Relaxed structures from a DFT study of an O vacancy near the interface of HfO2 on GaN(0001)

They can include metastable forms and reference structures, such as a clean host or a free molecule. Learned potentials proposed many of the starting structures, and made any amorphous part.

A periodic cell (Ga150H8Hf72N150O145, charge +1, net moment 1 μB), relaxed in HSE06:
525
Lattice="11.037 11.47 0 -11.92 11.47 0 0.3635 -0.1144 23.3649" pbc="T T T"
N -2.528 2.608 0.097
N 2.567 3.989 0.108
N -6.594 6.407 0.123
N 4.88 6.406 0.135
N 1.827 7.032 0.147
N -1.226 7.883 0.081
N -10.48 10.268 0.122
N 0.985 10.271 0.11
N -5.198 11.901 0.087
N 6.279 11.906 0.079
N 0.133 13.097 0.145
N -2.985 14.094 0.056
N -6.132 14.86 0.055
N 5.323 14.887 0.096
N 2.122 15.475 0.132
N -0.972 16.208 0.143
N -1.662 19.349 0.108
N 0.574 1.597 0.193
N -0.498 4.724 0.156
N -4.471 8.646 0.213
N 7 8.65 0.205
N -7.306 9.36 0.224
N 4.158 9.358 0.216
N 1.414 18.523 0.19
N -3.468 5.644 0.273
N -2.145 10.946 0.314
N 9.329 10.938 0.338
N 3.208 12.474 0.314
N -3.917 17.127 0.265
N -8.246 12.461 0.38
Ga 4.375 4.578 0.716
Ga 0.547 8.442 0.702
Ga -2.654 9.093 0.718
Ga 3.924 16.069 0.743
Ga 0.122 19.915 0.725
Ga -3.097 20.557 0.731
Ga -0.742 2.914 0.838
Ga -3.938 3.8 0.79
Ga 1.26 5.264 0.81
Ga -1.643 6.118 0.822
Ga 5.842 10.092 0.848
Ga -8.675 10.609 0.777
Ga 2.789 10.616 0.753
Ga -3.436 12.333 0.782
Ga 8.044 12.323 0.802
Ga 4.94 13.122 0.846
Ga -1.207 14.402 0.801
Ga -4.37 15.275 0.776
Ga 0.803 16.759 0.806
Ga -2.096 17.591 0.837
Ga -7.907 7.637 0.922
Ga 3.539 7.616 0.906
Ga -5.636 10.088 0.851
Ga -6.522 13.108 0.873
Ga -9.669 13.68 0.903
Ga 1.797 13.698 0.894
Ga -4.843 6.869 0.952
Ga 6.63 6.875 0.951
Ga -11.813 11.395 0.998
Ga -0.338 11.422 0.968
N 4.446 4.579 2.714
N 0.51 8.402 2.702
N -2.594 9.147 2.719
N 2.728 10.682 2.744
N -3.449 12.245 2.748
N -4.344 15.295 2.749
N 3.997 16.059 2.734
N 0.072 19.873 2.722
N -3.038 20.612 2.728
N -0.803 3.007 2.799
N -3.907 3.822 2.76
N 1.356 5.323 2.767
N -1.703 6.109 2.777
N -7.896 7.632 2.843
N 3.572 7.629 2.824
N -5.649 9.985 2.804
N 5.824 9.985 2.795
N -8.746 10.674 2.768
N 8.024 12.24 2.76
N -6.536 13.021 2.804
N 4.93 13.02 2.783
N -9.651 13.735 2.836
N 1.825 13.737 2.826
N -1.245 14.482 2.779
N 0.907 16.797 2.769
N -2.146 17.58 2.787
N -4.814 6.863 2.853
N 6.664 6.865 2.851
N -0.375 11.433 2.867
N -0.815 22.892 2.892
Ga -2.58 2.543 3.417
Ga 2.698 4.065 3.403
Ga -0.397 4.808 3.413
Ga -3.46 5.595 3.433
Ga 4.887 6.339 3.425
Ga 1.79 7.112 3.399
Ga -1.257 7.903 3.38
Ga -4.345 8.674 3.414
Ga 7.132 8.674 3.413
Ga -7.417 9.43 3.419
Ga 4.053 9.43 3.397
Ga -10.493 10.148 3.436
Ga 0.977 10.153 3.411
Ga -2.167 10.924 3.406
Ga 9.309 10.918 3.416
Ga -5.203 11.752 3.431
Ga 6.263 11.755 3.424
Ga -8.307 12.456 3.41
Ga 3.166 12.461 3.405
Ga -3.017 14.015 3.409
Ga -6.12 14.813 3.397
Ga 5.349 14.812 3.394
Ga 2.248 15.54 3.409
Ga -0.84 16.277 3.418
Ga -3.901 17.065 3.434
Ga 4.449 17.814 3.446
Ga 1.356 18.582 3.41
Ga -1.695 19.372 3.39
Ga 0.506 1.753 3.47
Ga 0.059 13.231 3.462
N 0.499 1.762 5.407
N 2.708 4.065 5.361
N -0.391 4.817 5.375
N -3.47 5.593 5.385
N 4.913 6.353 5.37
N 1.809 7.112 5.36
N -1.266 7.887 5.351
N -4.346 8.649 5.372
N 7.134 8.65 5.367
N -7.427 9.409 5.373
N 4.045 9.406 5.353
N 0.95 10.162 5.368
N -2.152 10.93 5.364
N 9.326 10.926 5.369
N -5.212 11.713 5.375
N 6.258 11.715 5.367
N -8.312 12.461 5.362
N 3.16 12.463 5.358
N 0.056 13.234 5.404
N -3.018 14.001 5.375
N 8.454 14 5.379
N -6.109 14.782 5.352
N 5.359 14.782 5.351
N 2.261 15.534 5.37
N -0.828 16.288 5.382
N -3.904 17.064 5.384
N 4.471 17.823 5.388
N 1.374 18.582 5.375
N -1.702 19.356 5.359
N 0.517 21.631 5.387
Ga 2.279 2.268 5.98
Ga -0.821 3.041 6.033
Ga 4.478 4.571 5.987
Ga 1.374 5.329 6.001
Ga -1.702 6.105 6.007
Ga -4.802 6.872 6.018
Ga 6.681 6.871 6.004
Ga 3.581 7.627 5.984
Ga 0.49 8.383 6.007
Ga 8.895 9.149 6.024
Ga -2.588 9.153 6.02
Ga -5.666 9.924 6.007
Ga 5.808 9.922 5.988
Ga -8.751 10.677 6.005
Ga 2.72 10.674 5.984
Ga -0.385 11.438 5.995
Ga 11.097 11.436 5.999
Ga -3.454 12.213 6.019
Ga 8.022 12.208 6.01
Ga -6.543 12.983 5.974
Ga 4.93 12.987 5.973
Ga 1.833 13.74 5.99
Ga -1.261 14.515 6.039
Ga -4.341 15.277 6.001
Ga 7.126 15.275 6.002
Ga 4.03 16.043 6
Ga 0.935 16.802 6.02
Ga -2.136 17.577 6.017
Ga 3.144 19.101 6.008
Ga 0.054 19.853 6.021
N 2.281 2.263 7.924
N 4.49 4.564 7.929
N 3.577 7.614 7.945
N 5.804 9.906 7.935
N 2.714 10.661 7.931
N -6.532 12.963 7.917
N 4.943 12.966 7.917
N 1.836 13.727 7.943
N 4.037 16.037 7.944
N -0.814 3.039 8.006
N 1.375 5.321 7.968
N -1.71 6.096 7.969
N -4.81 6.87 7.981
N 6.68 6.87 7.967
N 0.481 8.376 7.968
N 8.898 9.149 7.983
N -2.59 9.155 7.98
N -5.671 9.914 7.957
N -8.756 10.673 7.952
N -0.385 11.448 7.954
N 11.098 11.449 7.951
N -3.449 12.196 7.977
N 8.028 12.187 7.962
N -1.251 14.514 8.017
N -4.329 15.269 7.957
N 7.13 15.262 7.958
N 0.939 16.797 7.99
N -2.138 17.57 7.983
N 3.146 19.097 7.967
N 0.044 19.853 7.976
Ga 2.728 4.04 8.534
Ga 3.181 12.448 8.524
Ga -8.3 12.467 8.539
Ga -6.109 14.743 8.534
Ga 0.534 1.745 8.589
Ga -0.393 4.839 8.628
Ga -3.483 5.589 8.584
Ga 4.907 6.348 8.577
Ga 1.816 7.109 8.582
Ga -1.291 7.874 8.632
Ga -4.356 8.659 8.638
Ga 7.129 8.66 8.622
Ga -7.428 9.407 8.608
Ga 4.047 9.395 8.57
Ga 0.939 10.172 8.554
Ga -2.127 10.924 8.642
Ga 9.359 10.922 8.634
Ga -5.225 11.685 8.594
Ga 6.254 11.678 8.567
Ga 0.081 13.215 8.598
Ga -3.027 13.975 8.598
Ga 8.443 13.967 8.58
Ga 5.348 14.751 8.558
Ga 2.283 15.511 8.566
Ga -3.909 17.066 8.588
Ga 4.454 17.815 8.616
Ga 1.383 18.596 8.604
Ga 0.504 21.648 8.567
Ga -0.825 16.313 8.655
Ga -1.717 19.347 8.655
N 2.764 4.027 10.47
N -3.51 5.575 10.534
N 4.882 6.343 10.543
N 4.039 9.383 10.521
N 0.935 10.172 10.496
N -5.212 11.671 10.543
N 6.267 11.651 10.511
N 3.217 12.422 10.453
N -8.277 12.477 10.464
N -6.099 14.725 10.463
N 5.341 14.735 10.495
N 2.303 15.469 10.508
N -3.931 17.06 10.544
N 0.503 21.663 10.501
N 0.568 1.757 10.563
N -0.389 4.842 10.64
N 1.792 7.094 10.564
N -1.302 7.863 10.591
N -4.365 8.669 10.593
N 7.12 8.673 10.576
N -7.433 9.417 10.566
N -2.1 10.927 10.612
N 9.387 10.924 10.598
N 0.106 13.218 10.59
N 8.438 13.938 10.555
N -3.03 13.954 10.583
N 4.423 17.802 10.586
N 1.368 18.602 10.562
N -1.723 19.339 10.621
N -0.824 16.312 10.67
Ga 7.096 15.243 11.048
Ga 2.368 2.263 11.127
Ga -0.811 3.011 11.06
Ga 4.523 4.522 11.104
Ga 1.454 5.258 11.102
Ga -4.823 6.884 11.135
Ga 6.666 6.891 11.117
Ga 0.46 8.413 11.087
Ga -8.765 10.713 11.088
Ga 2.714 10.663 11.069
Ga 4.972 12.945 11.122
Ga 1.934 13.681 11.075
Ga -1.256 14.492 11.108
Ga -4.373 15.263 11.056
Ga 1.024 16.767 11.145
Ga 0.045 19.913 11.132
Ga 3.558 7.63 11.157
Ga 5.77 9.924 11.244
Ga 11.147 11.44 11.249
Ga -3.474 12.134 11.187
Ga 8.004 12.116 11.16
Ga -6.524 12.959 11.156
Ga 4.029 15.992 11.217
Ga 3.126 19.124 11.212
Ga -1.79 6.106 11.292
Ga -2.602 9.143 11.338
Ga 8.885 9.152 11.335
Ga -5.696 9.941 11.29
Ga -0.339 11.423 11.251
Ga -2.21 17.586 11.328
O -0.884 2.745 12.902
O 2.022 5.217 12.923
H -2.601 9.235 12.894
H 8.842 9.229 12.891
O 2.606 10.789 12.896
O -8.955 11.032 12.872
O 5.043 12.725 12.936
O 7.075 15.133 12.924
O -4.412 15.204 12.95
O -7.136 15.72 12.94
O 1.629 16.861 12.877
O 2.498 2.413 13.032
O -5.062 6.882 12.983
O 6.411 6.906 12.962
O 3.364 7.816 13.039
O 0.594 8.543 12.974
O -6.558 12.789 12.957
O 2.107 13.457 12.963
O -1.357 14.189 12.995
O 0.243 20.089 13.001
O -2.231 6.223 13.07
O -8.022 7.915 13.098
O 5.601 9.917 13.114
O -11.568 11.534 13.118
O -0.03 11.505 13.128
O 7.885 12.022 13.088
O -3.588 12.092 13.113
O 4.273 15.712 13.056
O -2.629 17.645 13.124
O -5.754 9.946 13.162
Hf 1.529 6.976 13.871
Hf 0.329 13.469 13.887
Hf 8.371 13.891 13.873
Hf -3.195 13.971 13.928
Hf 1.177 18.5 13.88
Hf 0.681 1.895 13.988
Hf -5.037 5.104 14.036
Hf 3.555 12.225 14.024
Hf 5.119 8.045 14.125
Hf -5.528 16.618 14.079
Hf -6.288 8.092 14.222
Hf -7.983 12.294 14.169
Hf 3.298 4.278 14.304
Hf 1.145 10.103 14.266
Hf -10.216 10.184 14.351
O 4.703 6.069 14.623
Hf 6.897 11.03 14.626
O -0.048 5.949 14.702
Hf -4.518 11.092 14.668
O -0.424 17.478 14.722
O 4.371 17.617 14.713
O 1.131 15.069 14.814
Hf 3.189 15.842 14.803
O 6.817 8.95 14.946
O -2.384 4.036 15.013
Hf -2.051 6.157 15.005
O -4.571 8.987 15.036
Hf -2.408 17.568 15.047
O -10.02 12.268 15.148
O 1.457 3.378 15.222
O -8.353 10.467 15.176
O -2.789 15.478 15.169
O -1.037 1.784 15.333
O 2.773 10.725 15.329
O 2.41 5.842 15.408
O 1.483 8.228 15.441
O 5.117 11.763 15.497
O -6.325 11.887 15.544
O 0.731 12.477 15.54
O -4.162 13.161 15.519
O 7.273 13.161 15.495
O 3.369 13.713 15.499
O -7.948 14.01 15.457
O 2.045 17.469 15.452
O 1.039 19.788 15.52
O -4.042 6.043 15.583
O 5.193 15.427 15.599
O -4.42 17.732 15.584
O -0.174 10.034 15.774
O -5.866 15.559 15.763
O -0.609 21.634 15.772
O 8.527 10.667 15.871
O -2.82 10.795 15.865
O 4.204 8.452 15.996
O -1.79 7.9 16.206
O -7.153 8.436 16.154
Hf 0.675 4.917 16.348
Hf 0.357 16.329 16.254
O -2.214 19.32 16.309
Hf 7.81 8.771 16.643
Hf -3.493 9.022 16.697
Hf 10.236 11.626 16.658
Hf -0.843 11.686 16.731
Hf 5.5 13.63 16.68
Hf -5.918 13.702 16.707
Hf 4.128 10.378 16.841
Hf -2.159 3.123 16.862
O -1.555 5.27 16.881
Hf 2.966 7.124 16.947
Hf -7.231 10.433 16.861
O -1.692 16.579 16.926
Hf -9.41 13.661 17.044
O 2.233 15.683 17.033
Hf 2.549 18.668 17.04
O 6.216 10.124 17.1
O -5.183 10.229 17.141
Hf 1.989 13.571 17.117
Hf -2.511 14.624 17.101
Hf -0.002 8.521 17.165
O -0.192 14.588 17.186
Hf -0.397 20.066 17.156
O 4.622 5.836 17.261
O 4.212 17.354 17.345
O 2.381 4.313 17.404
O 6.986 14.98 17.405
Hf -5.273 16.93 17.384
O 0.805 1.223 17.521
Hf -4.816 5.533 17.479
O 0.768 6.588 17.477
O 0.351 17.983 17.488
O -0.177 3.622 17.649
O -4.393 14.928 17.613
O -8.377 11.988 17.716
O 2.069 8.9 17.836
O 3.136 11.943 17.793
O -4.452 7.53 17.862
O 6.779 7.5 17.889
O 1.606 20.369 17.918
O 0.607 12.36 18.047
O -1.997 12.858 18.016
O 9.317 12.913 18.001
O -7.498 14.312 18.103
O -0.824 10.142 18.176
O 3.946 14.21 18.167
O -1.3 21.689 18.156
O -5.833 12.392 18.346
O 5.727 12.371 18.327
O 8.189 9.499 18.649
O -3.262 9.625 18.712
O -3.426 17.431 18.683
Hf 3.814 4.751 18.786
O -7.035 9.847 18.846
O 4.428 9.829 18.824
Hf 3.348 16.141 18.792
Hf -1.465 17.302 18.818
Hf -1.175 5.542 18.884
O -3.14 5.731 18.903
O 3.089 6.736 19.02
O -1.112 7.58 19.103
Hf 6.397 10.537 19.111
O 2.59 18.132 19.092
O -1.171 19.259 19.129
Hf 0.021 2.229 19.189
Hf -5.091 10.587 19.187
Hf -0.335 13.745 19.213
O -6.044 16.362 19.234
O 2.116 2.652 19.335
O 1.573 14.665 19.297
O -1.754 15.268 19.302
O 5.365 16.254 19.259
Hf -7.606 12.628 19.622
O -1.45 3.666 19.689
Hf -3.538 7.609 19.719
Hf 2.868 8.89 19.699
Hf 3.95 12.531 19.651
Hf -4.141 19.056 19.733
Hf -8.614 8.952 19.752
Hf 9.666 10.409 19.926
Hf -1.799 10.518 19.945
O -0.081 0.529 20.298
O -5.001 8.919 20.438
O -9.139 10.744 20.358
O 7.96 11.583 20.401
O -3.562 11.668 20.431
O -0.574 12.097 20.431
O 6.397 8.929 20.461
O 2.456 10.665 20.466
O 1.395 5.092 20.733
O -6.202 11.545 20.749
O 5.339 11.48 20.728
O 5.131 13.917 20.746
O -6.357 13.982 20.678
O 1.359 7.848 20.821
O 3.924 4.701 20.942
O -2.856 20.106 20.919
O -2.401 8.776 20.997
O 3.421 16.154 20.963
O 0.851 16.724 21.04
O -1.852 17.385 20.97
O 0.997 19.442 20.953
O -1.4 5.877 21.086
O 3.995 7.889 21.122
O -7.419 7.956 21.101
O -0.24 9.849 21.146
O 2.404 13.027 21.121
Hf -5.779 15.875 21.139
O -4.591 6.455 21.176
O -0.323 14.408 21.229
O -3.948 14.917 21.198
Hf 5.713 15.839 21.17
O -5.065 17.924 21.201
O 0.192 2.829 21.296
Hf -0.63 7.819 21.278
O 7.485 14.856 21.293
Hf -1.005 19.303 21.317
O -0.791 21.334 21.299
Hf 2.129 3.324 21.434
O -8.946 12.951 21.363
Hf 2.638 6.42 21.456
Hf -4.823 12.817 21.503
Hf 6.711 12.766 21.479
Hf 1.655 14.908 21.468
Hf 2.27 17.948 21.503
Hf -10.485 11.422 21.626
Hf 1.022 11.4 21.597
Hf -1.944 15.449 21.612
Hf -1.483 3.903 21.712
Hf -5.666 8.027 22.069
Hf 5.745 8.041 22.106
H -3.216 5.762 22.648
H -3.671 17.255 22.644
H 9.801 10.827 22.694
H -1.694 10.85 22.669
H -7.943 12.449 22.728
H 3.542 12.465 22.665
